- tetragonal P42/nmc Hf₀.₅Zr₀.₅O₂ with Sr substituting 6.25% of the cation sites and charge-compensating vacancies on 3.12% of the O sites, clamped to the polar phase's (111) plane at 0% biaxial strain, in its own lowest orientation, one quasi-random Hf15Zr15Sr2O62 cell: r2SCAN+rVV10 (remark: not checked against measurements; the tetragonal cell is distorted, and is tetragonal only on average) direction-averaged optical permittivity 4.80